Calculated properties

Within HSE06, the (11-20) surface plane of Ba2Mg12Sn7 (space group No. 147) (top layer Sn, then Mg, from the bulk band edges) is found to have an E_vac − E_VBM of 2.99 eV.
Within r2SCAN, the (100) surface plane of orthorhombic Sc2W3O12 (top layer O, then O and WO, from the bulk band edges) is found to have an E_vac − E_VBM of 8.67 eV.
Within r2SCAN, the (001) surface plane of Hf7ZrO16 (space group No. 2) (top layer 2 O, then 2 Hf, 2 O, 2 O, 2 Hf, 2 O, 2 O and 2 Hf, from the bulk band edges) is found to have an E_vac − E_VBM of 6.92 eV.
Within HSE06, the (110) surface plane of Zn3BeSe4 (space group No. 215) (top layer Se, then 2 Zn, from the bulk band edges) is found to have an E_vac − E_VBM of 6.28 eV.
Within HSE06, the (331) surface of Sr2OsH6 (space group Fm-3m) (ending in 2 H over SrH, from the bulk band edges) is found to have an E_vac − E_VBM of 4.68 eV.
The (010) surface plane of Al2Se3 (space group No. 9) (top layer AlSe3, then Al, from the bulk band edges) was studied in HSE06, where its E_vac − E_VBM equals 6.84 eV.
Within r2SCAN, the (10-11) surface of Sr4PtO6 (space group R-3c) (ending in O over 2 Sr, from the bulk band edges) is found to have an E_vac − E_VBM of 3.02 eV.
The (100) surface of zinc-blende AlAs (space group F-43m) (ending in half a plane of Al over As, from the bulk band edges) was studied in HSE06, where its E_vac − E_VBM equals 5.70 eV. When AlAs (F-43m) is measured, the ionisation energy is 6 eV.
Within r2SCAN, the (110) surface plane of CuZn3O(PO4)2 (space group No. 12) (top layer O, then O, from the bulk band edges) is found to have an E_vac − E_VBM of 7.06 eV.
The (011) surface of alpha-Cu3V2O8 (space group P-1) (ending in Cu over O, from the bulk band edges) was studied in HSE06, where its E_vac − E_VBM equals 7.63 eV.
Within HSE06, the (11-1) surface of TiGe2O6 (space group C2/c) (ending in O over Ge, from the bulk band edges) is found to have an E_vac − E_VBM of 9.41 eV.
The (101) surface plane of Cd3SiO5 (space group No. 129) (top layer half a plane of Cd, then 2 O, from the bulk band edges) was studied in HSE06, where its E_vac − E_VBM equals 6.93 eV.
The (001) surface plane of C6H3B3F9K3 (space group No. 2) (top layer F, then F and B, from the bulk band edges) was studied in r²SCAN+rVV10, where its E_vac − E_VBM equals 6.90 eV.
Within r²SCAN+rVV10, the (011) surface plane of AgInSeS (space group No. 24) (top layer Ag, then Se, from the bulk band edges) is found to have an E_vac − E_VBM of 5.65 eV.
The (010) surface of RbV3O8 (space group P21/m) (ending in VO over O, from the bulk band edges) was studied in r2SCAN, where its E_vac − E_VBM equals 7.92 eV.
Within r2SCAN, the (110) surface plane of AgAlGe2O6 (space group No. 15) (top layer half a plane of O, then half a plane of O and Ag, from the bulk band edges) is found to have an E_vac − E_VBM of 7.82 eV.